Simulation summary

We ran DFT-PBEsol on monoclinic ordered Na₀.₅Li₁.₅BF₅ (space group C2/m) (+0.5% isotropic strain within the (001) plane) and found that its lowest zone-centre optic mode frequency (negative when imaginary) is -61.26 cm-1.
We ran r2SCAN+rVV10 on Ti3S2Te4 (space group P3m1) (at 4 GPa) (remark: without LO-TO splitting) and found that its top zone-centre optical mode is 351 cm-1.
When orthorhombic Al₂Ni (space group Cmcm) is calculated with DFT-PBEsol, the electron-phonon resistivity at 300 K is 16.5 μΩ·cm.
We ran HSE12 on NbS (space group Cmcm) and found that its calculated E_g is 0.00 eV.
We ran DFT-HSE06 on rhombohedral RhKF₆ (space group R3̄) (P = 15 GPa) and found that its largest atomic spin magnetic moment is 1.161 μB.
We ran PET-MAD-S 1.6 (machine-learned potential) on tetragonal AgLiBeGeS₄ (space group I4̄) and found that its lowest zone-centre optic mode frequency (negative when imaginary) is 72.83 cm-1.
We ran r2SCAN+D3(BJ) on rhombohedral Sb₄Se₃ (space group R3̄m) and found that its atomic volume is 28.4 Å³/atom.
We ran PET-OMat-S (machine-learned potential) on rhombohedral SnInCuBa (space group R3m) and found that its formation energy from the elements is -0.30 eV atom⁻¹.
We ran DFT-r2SCAN on trigonal ordered Ga₀.₂₅In₀.₇₅As (space group P3̄m1) (shear strain of +3% between the [11̄00] and [0001] directions) and found that its average nearest-neighbour interatomic distance is 2.757 Å, its distance from indium to the closest atom in its first coordination shell is 2.810 Å and its longest center-to-vertex distance in the In coordination polyhedron is 2.917 Å.
When monoclinic Hg₄Mg₂Se₅S (space group Cm) (-0.75% isotropic strain within the (100) plane) is calculated with SevenNet-l3i5 (machine-learned potential), the atomic volume is 28.7 Å³/atom.
When trigonal Nb₂SrBa₃O₉ (space group P3̄m1) is calculated with evGW0@r2SCAN, the calculated E_g is 4.89 eV.
We ran DFT-HSE06 on tetragonal KHS (space group I4mm) and found that its calculated E_g is 3.96 eV.